First-principles data

formula & space group & method & highest polar longitudinal frequency [cm-1] \\
\hline
Ca₃Se₂S & Immm, #71 & r2SCAN and r2SCAN+rVV10 & 309 \\
Zn₂Pt₃O₈ & C2/m, #12 & DFT (r2SCAN) & 699 \\
SrRhRuO6 & P312 & PBEsol+U & 627 \\
Ba2ErSbO6 & Fm-3m & DFT (r2SCAN) & 711 \\
CaFeP₂O₇ & P-1, #2 & r2SCAN+U and HSE06 & 1234 \\
La3FeGaS7 & P63 & r2SCAN and HSE06 & 392 \\
2H-CuFeO2 & P63/mmc & r2SCAN+U and HSE06 & 706 \\
CsGdS2 & P63/mmc & r2SCAN+rVV10 and HSE06 & 288 \\
LiInSi₂O₆ clinopyroxene & - & DFT (r2SCAN) & 1155 \\
Ba₂SrO₃ & Immm, #71 & DFT (r2SCAN) & 433 \\
Ag₂InAlSe₄ & I-4, #82 & r2SCAN and r2SCAN+rVV10 & 369 \\
AuIrF₆ & P-1, #2 & r2SCAN and HSE06 & 654 \\